{"compound": "alpha-quartz SiO2", "system": "C–H defect pair (C_O–H_i), charge -1, atom: C with 1 H at 1.09 Å and 2 Si at 1.73 Å, part of the defect", "method": "HSE06 ΔSCF on r²SCAN geometries", "remark": "such values missed their lab check", "C 1s core-level binding energy shift relative to substitutional C on the Si site in charge state 0 [eV]": -12.26}
{"compound": "adsorbate-free Ru(0001)", "system": "C atom (in C2H6N; bonded to 3 H and N; one of 2 alike) of the adsorbed product of the step Hf(NMe2)4 → Hf(NMe2)3* + NMe2*, adsorbed at an areal density of 0.99/nm²", "method": "RPBE ΔSCF on r²SCAN+rVV10 geometries", "remark": "not checked against measurements; the product may have lower forms", "vacuum-referenced C 1s binding-energy shift (work function of the adsorbate-free surface added) vs. C bonded to 3 H and N in gas-phase tetrakis(dimethylamino)hafnium [eV]": -0.81}